Simulation summary

PbTi2O6 (Pbcn, orthorhombic) by r²SCAN+rVV10 → calculated band gap 2.29 eV
LiSbS2 (R-3, rhombohedral) by HSE06 → calculated band gap 1.87 eV